{"formula": "CeYCu4Si2Ge2", "sg": "P4mm", "case": "1 + 1 superlattice", "xc": "SevenNet-l3i5 (machine-learned potential)", "volume [Å³/atom]": 16.7}